Simulation summary

HSE06 hybrid DFT gives orthorhombic ZrNBr [Pmmn] a theoretical minimum vertical gap between the valence and conduction bands of 2.88 eV.